Computed values

| compound | system | functional | remark | F 1s core-level shift (CLS) from F bound to Mo in gas-phase MoF6 after conversion to the vacuum scale by adding the adsorbate-free surface's work function [eV] |
|---|---|---|---|---|
| clean RuAl(110) | F atom (in F5Mo; bonded to Mo, and to Ru of the surface) of reacted MoF6 (split into F5Mo (on Al and Ru) and F (on Al and Ru)), coverage 1.00 per nm² | PBEsol ΔSCF on r²SCAN+rVV10 geometries | not checked against measurements; other products may be lower | -3.88 |